We ran HSE06 on the (001) face of Sr-Ca compound Sr5Ca2 [C2/m, monoclinic] (slab thickness = 9.1 Å) and found that its density of states within about 0.2 eV of the Fermi level is 1.025 states/eV per atom.

When the (110) face of Mg-Y-Ag compound MgY2Ag [P4/mmm, tetragonal] (slab thickness = 13.0 Å) is calculated with PBEsol, the density of states within about 0.2 eV of the Fermi level is 1.137 states/eV per atom.

We ran HSE06 on the (001) face of Hf-Ti-Ga compound HfTi5Ga6 [Immm, orthorhombic] (slab thickness = 6.0 Å) and found that its density of states within about 0.2 eV of the Fermi level is 0.729 states/eV per atom.

We ran r²SCAN+D3(BJ) on the (11-20) surface of Ti2V4W3 [P-3m1] (8.7 Å film) and found that its density of states within about 0.2 eV of the Fermi level is 1.385 states/eV per atom.